First-principles data

With r²SCAN+rVV10, we obtain for Mg$_{2}$GeSiO$_{6}$ (space group R3, no. 146) a formation energy from the elements of -2.76 eV per atom. Calculations on PbSiGe$_{2}$ (space group P2, no. 3) with PBEsol (remark: doubtful: it includes the strain energy of another functional's geometry) yield a formation energy from the elements of 0.29 eV per atom. Calculations on Sn5MgO6 (space group P4mm) with rev-vdW-DF2 yield a formation energy from the elements of -1.61 eV per atom. With PBE+U, we obtain for Tl$_{4}$TiCrO$_{6}$ (space group C2/c, no. 15) a formation energy from the elements of -1.70 eV per atom. Calculations on CuPt-ordered In$_{0.5}$Ga$_{0.5}$As (space group R3m, no. 160) with PBEsol yield a formation energy from the elements of -0.23 eV per atom. With vdW-DF, we obtain for LaAgNi (space group P$\bar{6}$m2, no. 187) a formation energy from the elements of -0.25 eV per atom. With PBE, we obtain for Co$_{2}$Fe$_{3}$ (space group R$\bar{3}$m, no. 166) a formation energy from the elements of 0.08 eV per atom. Calculations on β-HgS (space group F-43m) with r²SCAN+D4 (remark: doubtful: it includes the strain energy of another functional's geometry) yield a formation energy from the elements of -0.23 eV per atom. As measured, HgS (F-43m) has a formation enthalpy of -53.6 kJ/mol (metacinnabar, 298 K). Calculations on Zr$_{6}$Fe$_{7}$Al$_{16}$ (space group Fm$\bar{3}$m, no. 225) with PBE yield a formation energy from the elements of -0.45 eV per atom. With SevenNet-0 (machine-learned potential), we obtain for Nb2WCN2 (space group P3m1) a formation energy from the elements of -0.45 eV per atom. With PBEsol, we obtain for SrCuMnAs$_{2}$ (space group I$\bar{4}$m2, no. 119) a formation energy from the elements of -0.53 eV per atom. Calculations on barium titanium sulfide (space group R3m, no. 160) with LDA yield a formation energy from the elements of -1.83 eV per atom. With PBE, we obtain for Sr$_{3}$Pb$_{3}$Nb$_{4}$S$_{16}$ (space group C2/m, no. 12) (remark: doubtful: it includes the strain energy of another functional's geometry) a formation energy from the elements of -0.99 eV per atom. Calculations on TiMoSe$_{2}$Te$_{2}$ (space group Pm, no. 6) with PBE (remark: doubtful: it includes the strain energy of another functional's geometry) yield a formation energy from the elements of -0.53 eV per atom. Calculations on ordered FeS$_{0.5}$Se$_{0.5}$ (space group P4mm, no. 99) with PBE+D2 (remark: doubtful) yield a formation energy from the elements of -0.34 eV per atom. With WC, we obtain for Ca$_{4}$SnBi (space group P4mm, no. 99) (remark: doubtful: it includes the strain energy of another functional's geometry) a formation energy from the elements of -0.67 eV per atom.